Computed values

RuRhNiAg [Cmm2] | DFT-PBEsol | a-axis lattice constant: 2.745 Å | lattice parameter b: 4.461 Å | c: 8.960 Å | ρ_calc: 11.22 g/cc | mean NN distance: 2.497 Å
CCl3F3Ge [C2/m], [100] axis strained uniaxially by +2% | GW (G0W0 from r2SCAN) | calculated minimum direct band gap: 8.791 eV